With r2SCAN molecular dynamics, we obtain for the Sb primary knock-on atom (PKA) in GaSb (gallium antimonide) (space group F-43m) (E_PKA = 11.9 eV, one run, T = 0 K, 144 atoms, CN = 4 (Ga), initial velocity along [0.32 -0.48 1], 26° off the PKA→bonded neighbor vector, impact parameter b = 1.2 Å to Ga 2.4 Å ahead) a number of vacant Ga sites left of 1, a number of vacant Sb sites left of 0.00, a number of atoms left out of place (interstitial, shifted or on another element's site) of 1, a number of atoms that took a like atom's site of 0.00 and a final distance of the struck atom from its site of 0.3 Å.
With r2SCAN molecular dynamics, we obtain for a recoiling O atom in InGaZnO4 (layered, Ga/Zn-ordered structure, axes b < a < c, bonded to 3 In and 1 Zn, 182-atom cell at 0 K, kicked along [0.54 -0.85 1], 38° from pointing at a bonded neighbour, on a line that passes 0.7 Å from the O atom 4.7 Å ahead, one trajectory after a recoil of 18.8 eV) a number of vacant Ga sites left of 0.00, a number of vacant In sites left of 0.00, a number of vacant O sites left of 1, a number of vacant Zn sites left of 0.00, a number of atoms left out of place (interstitial, shifted or on another element's site) of 1 and a number of atoms that took a like atom's site of 0.00.